{"formula": "chalcopyrite CuBSe2", "case": "uniaxial [110] strain of +3%", "xc": "RS-DDH", "theoretical Eg^dir [eV]": 2.148}
{"formula": "InAlO3", "sg": "R-3, No. 148", "xc": "r2SCAN", "elastic constant C13 [GPa]": 121.8, "elastic constant C33 [GPa]": 343.6, "elastic constant C44 [GPa]": 88.80, "polycrystalline Poisson's ratio ν (Hill average)": 0.297, "vL (polycrystal) [km/s]": 7.560, "transverse sound velocity vt of the polycrystalline aggregate [km/s]": 4.059}
{"formula": "4H-GeC", "xc": "HSE06", "theoretical Eg^dir [eV]": 4.242}
{"formula": "Pb2Zn3S3Se2", "sg": "R3m", "xc": "r2SCAN+rVV10+SOC", "theoretical band gap Eg [eV]": 0.62}
{"formula": "FeCr2S4", "sg": "C2/m", "xc": "PBEsol+DMFT", "largest paramagnetic-state d-shell local moment at long times [μB]": 0.828, "largest instantaneous d-shell magnetic moment [μB]": 2.132, "QP mass enhancement": 1.879}
{"formula": "SrCuP", "sg": "F-43m", "xc": "HSE06", "volume [Å^3/atom]": 23.6}
{"formula": "Ru2Al3", "sg": "I4/mmm, No. 139", "case": "uniaxial [100] strain of +2%", "xc": "LDA", "volume [Å^3/atom]": 13.4}
{"formula": "SrGeAs2O8", "sg": "C2/m", "case": "on the lattice of BaGeAs2O8", "xc": "GW (G0W0@HSE06)", "theoretical Eg^dir [eV]": 6.340}